DFT results

Task: estimate the LAK ΔSCF on r²SCAN geometries result for an In atom (with a share of the trapped electrons; neighbours O at 2.14, 2.16, 2.20 and 2.42 Å; nearest metal In at 2.80 Å; 2.84 Å from the defect) at interstitial H (charge -1; as a hydroxyl; nearest metals In at 2.5 Å, In at 2.8 Å, In at 2.8 Å, In at 3.1 Å and In at 3.4 Å) in In-Zn-O in the amorphous phase (In:Zn at. ratio 2:1) (remark: not checked against measurements; a learned potential made the glass; metals trap two of the electrons, and in HSE06 such forms are almost never as stable as charge +1; includes a lasting rearrangement of the glass; without the cell's charged background, about 0.2 eV higher per unit of positive charge).
Answer: In 3d core-level shift (CLS) from the mean In binding energy in the pristine film -0.46 eV

Q: What does r²SCAN+rVV10 give for the reaction [C5H7O2]* + Ru(dmpd)2 → dmpd* + [C5H7O2]Ru(dmpd) (Ru(dmpd)2 = bis(2,4-dimethylpentadienyl)ruthenium) at a full inhibitor layer of acetylacetone (enol) (bound by Hacac + NH2* → C5H7O2* + NH3; 3.4 per nm²) on a-Si3N4 slab terminated by NH2 (4.3 nm⁻²) and NH (4.3 nm⁻²) (1.16 nm² supercell) (remark: not checked against measurements; from a constrained structure, not a true saddle; its edge-sharing tetrahedra may be unusually reactive; one patch of a glass that a learned potential made; the slab has a lower form)?
A: The E_TS relative to the separated reactants is 7.14 eV and the ΔE‡ (from the adsorbed state) is 7.82 eV.

Q: What does ωB97M(2)//PBE0-D3(BJ) give for the gas-phase reaction Mo(OMe)6 + H2O → Mo(OH)(OMe)5 + MeOH (remark: not checked against measurements; the barrier from the reactants' complex may be much higher)?
A: The Δ‡H (one step, 298 K, from separated reactants) is 58.0 kJ/mol.

Task: estimate the DD-r²SCAN result for an interstitial N atom in β-gallium(III) oxide [C2/m, #12] (most stable geometry for each charge state) (remark: not checked against measurements).
Answer: relaxation volume in charge state 0 10.2 Å³